Computed values

Formula	Symmetry	System	Method	Remark	Result
interstitial O near the interface of SiO2 on the polar faces of GaN	-	0.2 Å into the GaN from interface 1, the Ga face, (0001), of GaN against SiO2, bonded to 2 Ga + 1 N at charge +2, bonded to 3 Ga at charge -2	HSE06	one site in one model; this method missed its lab check; includes rebonding	defect transition level above the valence band of GaN for charge +1 → 0, without lattice relaxation after the transition 1.93 eV; E(q = 0, geometry of q = +1) − E(q = 0, relaxed geometry) 1.42 eV; ΔQ (+1/0) 5.9 amu^½ Å
otherwise hydrogen-covered silicon (001)-(2×1) surface with SB steps in the rebonded configuration	-	reaction SiH3CH3(g) → SiH3* + CH3* (dissociative adsorption) at the two atoms of the upper terrace's last dimer (bare Si and bare Si), 4.73 nm² surface cell	r2SCAN+rVV10	this method missed its lab check on barriers; a bare dimer is flat rather than buckled in some state	Ea from the adsorbed state 1.22 eV; apparent barrier referenced to separated reactants 0.89 eV; backward reaction barrier 3.17 eV; ΔE‡_overall, largest rise from any state to a subsequent one 1.22 eV
hydroxylated monoclinic ZrO2(001), with 7.5 bridging OH per nm²	-	band of the O-H stretch of OH bonded to Mo and two Zr (one mode per cell) at the reacting site after the step O-H* + MoO2Cl2 → O-MoO2Cl* + HCl, 1.1 nm² cell	rev-vdW-DF2	not checked against measurements; the product may have lower forms	out-of-plane IR intensity per cell 6.7 km/mol
decomposition of surface-bound SiH3CH3 to surface-bound SiH2CH3 and H on Si-terminated IrSi(011) (b < a < c) bearing an Si precoverage of 7.6 per nm²	-	surface cell area 1.57 nm²	RPBE//rev-vdW-DF2	the clean surface's value is doubtful	ETS(covered) − ETS(clean), both relative to the gas phase 0.31 eV
amorphous In-Ga-Zn oxide (In:Ga:Zn = 5:1:6)	-	Zn atom (neighbours O at 1.93, 1.97 and 2.04 Å; H at 1.71 Å; nearest metal Zn at 2.93 Å; 1.71 Å from the defect) at an O vacancy holding one H (charge -1; as H on metal; the missing O was bonded to 4 Zn; nearest metals Zn at 1.8 Å, Zn at 1.9 Å, Zn at 2.1 Å, Zn at 2.1 Å and Ga at 3.5 Å)	LAK ΔSCF on r2SCAN geometries	not checked against measurements; a learned potential made the glass; it may ionize in a larger cell; metals trap two of the electrons, and in HSE06 such forms are almost never as stable as charge +1; without the cell's charged background, about 0.2 eV higher per unit of positive charge	Zn 2p chemical shift in binding energy, referenced to the average of all Zn sites in the defect-free film 0.13 eV
SiC	F-43m, #216	mode I cleavage on (100), cleavage between adjacent Si and C planes spaced 1.09 Å apart	r²SCAN	not checked against measurements; may depend on the slab's thickness	relaxed W_sep (1×1 cell, total for the two surfaces) 9.91 J/m^2; rigid decohesion energy (sum over both surfaces, no relaxation) 10.69 J/m^2; unrelaxed cleavage energy per broken bond 3.16 eV
bixbyite In2O3	Ia-3	C on O's site next to Ti on In's site, charge +2, spin 1/2, on the In site with 6 O at a mean 2.19 Å, about C1 symmetry, nucleus: In with 5 O at 2.12 to 2.16 Å, 3.46 Å from the atom with the most spin	PBEsol on HSE06 geometries	-	¹¹⁵In nuclear quadrupole coupling constant 231 MHz; spin density integrated over the atom's Voronoi cell 0.007 electrons
N out-diffusion at the Si/Ti-terminated Ti5Si3(0001) surface	-	weakest-bound N_ads of 2 per cell (4.2 atoms nm⁻²), starting 2.15–4.3 Å below the surface and ending in the first 2.15 Å below it, both at minimum-energy sites, coadsorbates staying on the surface	BEEF-vdW + harmonic transition-state theory on rescaled rev-vdW-DF2 geometries and vibrations	not checked against measurements	log₁₀ rate constant (s⁻¹) at 200 °C -21.5; log₁₀ rate constant (s⁻¹) at 300 °C -15.5; log₁₀ rate constant (s⁻¹) at 400 °C -11.3
α-cristobalite SiO2(101) with 4.9 single silanols per nm²	-	band of the antisymmetric Si-O stretch of O bonded to two Si (one mode per cell) at the reacting site after the step Si-O-H* + HfCl4 → Si-O-HfCl3* + HCl (earlier: SiCl4 binds at O-H and loses Cl as HCl, then H2O replaces the grafted group's Cl with OH, releasing HCl (three times)), 1.6 nm² cell	r2SCAN+rVV10	the product may have lower forms	⟨d⟩ of the stretching bonds 1.606 Å; axial component of the bond's Cartesian interatomic force constant 27.5 eV/Å²; contrib. of named motion to band 74 %
amorphous gallium zinc oxide with an atomic Ga:Zn ratio of 2:1	-	O atom (bonded to 3 Ga; 3.17 Å from the defect) at an O vacancy (charge 0; the missing O was bonded to 2 Ga and 1 Zn; nearest metals Ga at 1.5 Å, Ga at 1.7 Å, Zn at 2.6 Å, Zn at 3.2 Å and Ga at 3.6 Å)	HSE06 on r2SCAN geometries	such values missed their lab check; a learned potential made the glass; the sign means little, as η is near 1	¹⁷O quadrupole coupling C_Q (eQV_zz/h) 5.62 MHz
reaction TiCpCl3* → Ti(cyclo[CCHCHCHCH])Cl3* + H* on Si-terminated C54-TiSi2(111) precovered with 17.6 Ti per nm²	-	surface cell area 1.36 nm²	r2SCAN+rVV10//rev-vdW-DF2	the same calculation in rev-vdW-DF2 missed its lab check on clean surfaces' barriers; only an estimate, as no saddle converged; further bonds break past the saddle	transition-state energy relative to the gas-phase reactant -4.18 eV
gas-phase formation of Ta(CH3O)4(SiH3) and CH3OH from Ta(CH3O)5 and SiH4 by silylation	-	-	transition-state theory with Eckart tunneling on r2SCAN-D4//ωB97X-D3(BJ)	not checked against measurements	log10(k∞/cm³ molecule⁻¹ s⁻¹) at 100 °C -30.2; log10(k∞/cm³ molecule⁻¹ s⁻¹) at 200 °C -26.6; log10(k∞/cm³ molecule⁻¹ s⁻¹) at 300 °C -24.3; log10(k∞/cm³ molecule⁻¹ s⁻¹) at 400 °C -22.6
beta-Si3N4	P63/m, #176	substitutional Mg impurity at the Si site adjacent to a Si-on-N antisite defect (Mg_Si–Si_N), ground-state configuration in each charge state	HSE06	not checked against measurements	(+/0) thermodynamic transition level above the valence band edge 3.05 eV; rate of change with pressure of ET − EV for the (+1/0) level 27 meV/GPa; d[EC − ε(+1/0)]/dP -14 meV/GPa
gaseous SiH(OH)	-	name: hydrido(hydroxo)silicon	G0W0@ωB97X-D3(BJ)//ωB97X-D3(BJ)	not checked against measurements	binding energy of occupied level 6 counted down from the HOMO, degenerate levels counted once 31.8 eV
reaction Cu(hfac)(vtms)(g) + 2 Al(C2H5)3(g) → CuAl(s) + Al(C2H5)2(hfac)(g) + vtms(g) + 2 C2H4(g) + 2 C2H6(g)	-	hfac: hexafluoroacetylacetonate, vtms: vinyltrimethylsilane, SiC5H12	RPBE//rev-vdW-DF2	this method missed its lab check, putting depositions too far uphill	reaction energy (electronic) -2.31 eV; ΔG at 200 °C with each gas at 1 bar -4.17 eV; ΔG at 300 °C with each gas at 1 bar -4.53 eV; ΔG at 400 °C with each gas at 1 bar -4.89 eV
ordered Hf0.5Zr0.5O2	Pc, #7	substitutional La impurity at the Zr site adjacent to a substitutional N impurity at the O site (La_Zr–N_O), polar orthorhombic phase, Hf and Zr in alternate (001) planes, charge +2, on the O site with 2 Hf at 2.04 to 2.13 Å and 1 Zr at 2.17 Å, atom: N with 2 O at 1.47 to 1.48 Å, 2 Hf at 2.12 to 2.28 Å and 1 La at 3.20 Å, part of the defect	HSE06 ΔSCF on r2SCAN geometries	such values missed their lab check	N 1s XPS chemical shift vs. N on the O site (q = -1) 6.37 eV
dissociation of adsorbed CH3OH into adsorbed CH2OH and H on O-precovered Rh(111) (11.9 O atoms per nm²)	-	surface cell area 1.01 nm²	harmonic transition-state theory on r2SCAN+rVV10//rev-vdW-DF2	the same calculation in rev-vdW-DF2 missed its lab check on clean surfaces' barriers; the barrier may be too high, as the path starts above the reactants' lowest state; the slab's lower magnetic state isn't used	log10 of the forward rate constant in s⁻¹ at 200 °C 2.8; log10 of the forward rate constant in s⁻¹ at 300 °C 4.6; log10 of the forward rate constant in s⁻¹ at 400 °C 5.8
Cu(acac)2 adsorbed on Al/Cu-terminated θ-CuAl2(101)	-	acac: acetylacetonate	rev-vdW-DF2	some starts fell apart, so it may be short-lived	shortest Cu_ads–Cu_surf distance 2.46 Å; shortest interfacial Cu–Al bond, adsorbate Cu to surface Al 2.46 Å; shortest interfacial O–Al bond, adsorbate O to surface Al 1.86 Å; d_max(C-C) within the adsorbate 1.49 Å; r_max(C–O), adsorbate-internal bonds 1.32 Å; Cu–O bond length in the adsorbate 2.14 Å
amorphous In-Ga-Zn oxide (In:Ga:Zn = 4:1:1)	-	O atom (of a hydroxyl; neighbours Ga at 2.12 Å (which has 5 O), In at 2.19 Å (6 O), In at 2.29 Å (6 O); H at 0.986 Å; 0.99 Å from the defect) at interstitial H (charge +1; as a hydroxyl; nearest metals Ga at 2.7 Å, Ga at 2.7 Å, In at 2.8 Å, In at 2.8 Å and In at 3.0 Å)	r2SCAN with half a core hole	such values missed their lab check; a learned potential made the glass	E_onset(with defect) − E_onset(without defect) for the same atom's O K-edge absorption 1.52 eV; O K-edge XAS spectral centroid relative to that of the same atom in the absence of the defect 1.57 eV
ScAl	Pm-3m, #221	vacancy-mediated Ti diffusion, Sc-site species + V_Sc pair, chemical-potential range cut off by elemental precipitation or spontaneous vacancies, stability against other compounds not imposed	optB86b-vdW on r2SCAN geometries	the same calculation in r2SCAN missed its lab check; the whole cell distorts, so it may depend on the cell's size; diffusion in real samples may be far faster	diffusion activation energy at the equilibrium vacancy concentration under Sc-rich conditions 2.71 eV; diffusion activation energy at the equilibrium vacancy concentration under Al-rich conditions 1.75 eV
amorphous Al2O3 on amorphous In3GaZn2O8	-	added F atom (bonded to 1 Al at 1.73 Å; 0.3 Å into the amorphous Al2O3 from the interface) at an O vacancy with added H and F (charge +2; 1.5 Å into the amorphous Al2O3 from the interface) in a stack	HSE06 ΔSCF	atoms' shifts narrowly missed their lab check; one small model of the interface; includes a wider rearrangement of the stack	core-level F 1s binding energy (on a scale that puts the mean O 1s line of the amorphous Al2O3 at 531 eV, calibrated to one measured line of each element) 685.54 eV
W on Si's site near the interface of Si4O5N2 on Si(001)	-	1.4 Å into the amorphous Si4O5N2 from interface 2, at a site bonded to 1 N + 3 O	HISS	one site in one model; shallow levels aren't counted; includes a wider rearrangement of the stack; its rebonding leaves an atom further out short of a bond	equilibrium charge state at EF = E_VBM of Si 1 e; thermodynamically stable charge state for EF at the Si CBM -1 e
reaction Ru(PhEt)* → Ru(cyclo[C(CH2CH2)CHCHCHCHCH])* + H* on Ru(10-15) precovered with 13.3 O per nm²	-	1.35 nm² cell, PhEt: ethylbenzene	rev-vdW-DF2	this method missed its lab check on clean surfaces' barriers; the surface itself rearranges; the search may have missed a lower arrangement of the layer	Ea from the adsorbed reactant 2.22 eV
Si2Cl6* splitting into 2 SiCl3* on Si-terminated NbSi2(10-12) precovered with 7.8 Cl per nm²	-	surface cell area 1.53 nm²	optB88-vdW//rev-vdW-DF2	the same calculation in rev-vdW-DF2 missed its lab check on clean surfaces' barriers; the surface itself rearranges; counts from the reactant's rearranged layer; the top may be too high, as its layer is in a higher form than the reactant's; only an estimate, as no saddle converged	transition-state energy relative to the gas-phase reactant 3.50 eV
gas-phase silylation MoO2(acac)2 + SiH2Cl2 → MoO2(SiHCl2)(acac) + Hacac	-	Hacac: acetylacetone (enol), acac: acetylacetonate	r2SCAN-D4//ωB97X-D3(BJ)	not checked against measurements	singlet TS enthalpy relative to isolated reactants (T = 298 K) 185.3 kJ mol⁻¹
clean CoSi2(111) with the surface stacking sequence Si/Co/Si	-	Ti atom (bonded to 4 I, and to Co and 3 Si of the surface) of intact adsorbed TiI4, θ = 0.91 nm⁻²	r2SCAN ΔSCF on r2SCAN+rVV10 geometries	its lab check passed, but had no case like this; partly dissociated, with a bond stretched by over 18%; its calibration, in a metal, may not carry over; at best metastable, as a reacted form is lower; less sure for a transition metal in a compound	Ti 2p3/2 binding energy (referenced to the Fermi level, calibrated to one measured line) 454.82 eV
HBr-covered GaN(10-10) (6.1 HBr/nm², initially bare)	-	removal of one surface atom as GaBr3(g), 0.99 nm² surface cell	HSE06//r2SCAN+rVV10	not checked against measurements; an upper bound	lowest removal energy found among the sites, with any ligands supplied by the surface 3.93 eV
non-crystalline HfF4	-	ligand transfer F* + SiCl3(CH3) → Cl* + SiFCl2(CH3), which hands Cl to a top Hf atom (originally bonded to 6 F), 1.39 nm² surface cell	HSE06-D3(BJ)//r2SCAN+rVV10	not checked against measurements; one site of one small amorphous model	reactant adsorption energy before reaction (negative means binding) -0.63 eV; ΔE_rxn (separated reactants → separated products) -0.32 eV; reaction energy before product desorption, relative to the separated reactants -0.87 eV; desorption energy (E_des) of the gas-phase product 0.55 eV
YF3 (010) surface	-	ligand transfer F* + Si(CH3)4 → CH3* + SiF(CH3)3, which hands CH3 to a top Y atom (originally bonded to 8 F), 1.66 nm² surface cell	r2SCAN+rVV10	-	zero-point correction to the activation barrier from the adsorbed state 0.00 eV; ZPVE correction to the saddle-point energy relative to isolated reactants 0.04 eV; ΔZPE of adsorption before reaction 0.04 eV; ΔZPE of reaction (separated reactants → separated products) -0.04 eV
tetragonal P4mm PbTiO3(001) ferroelectric capacitor with Al(001) electrodes under short-circuit boundary conditions	-	thickness 16 cation planes, TiO2 at the lower interface and PbO at the upper, fcc Al at the film's in-plane lattice constant, abrupt interfaces, one domain	r2SCAN+rVV10	not checked against measurements; an electrode reconstructed	Eup − E_down per unit area -0.63 J/m^2
Ti	P63/mmc	free-standing 0.58 nm diameter [0001] nanowire, 7 atoms per repeat, 300 K, current along the wire	r²SCAN	not checked against measurements; partly reconstructed from the ideal cut; a lower magnetic state may have been missed; magnetic here, unlike the bulk, perhaps spuriously	ballistic electrical conductance for a chemical potential shift of -0.2 eV 0.975 G₀; ballistic electrical conductance for a chemical potential shift of -0.1 eV 0.562 G₀; ballistic electrical conductance for a chemical potential shift of +0.1 eV 0.757 G₀; ballistic electrical conductance for a chemical potential shift of +0.2 eV 1.68 G₀
a Si vacancy near the interface of SiO2 on Si0.75Ge0.25(110) strained to Si	-	8.5 Å into the Si0.75Ge0.25 from interface 2, at a site bonded to 1 Ge + 3 Si	HISS	one site in one model; shallow levels aren't counted; a nearby site is lower; a lower state of another sort isn't counted	equilibrium trap charge state with the Fermi level at Ev of Si0.75Ge0.25 1 e; stable defect charge state at EF = EC of Si0.75Ge0.25 -1 e